DFT results

GeSi3O8 (Immm), -3% uniaxial strain along [010] by HSE → theoretical lowest direct bandgap 6.073 eV
PbZnSSe (P3m1), -1.5% uniaxial strain along [1-100] by vdW-DF2 (remark: doubtful: the gap is so narrow that the bands may be inverted) → effective mass of electrons 0.12 m₀